Calculated properties

Task: estimate the r²SCAN result for SnGa₂Ba₃Si (Imm2, no. 44).
Answer: E_f -0.64 eV per atom

Q: What does r²SCAN give for ReErBaN₄ (P2₁/m, no. 11)?
A: The E_f is -1.11 eV per atom.

Task: estimate the r²SCAN result for BiCuOTe (P4/nmm).
Answer: E_f -0.60 eV per atom

Task: estimate the r²SCAN result for AuYOSe (P2₁, no. 4).
Answer: E_f -2.08 eV per atom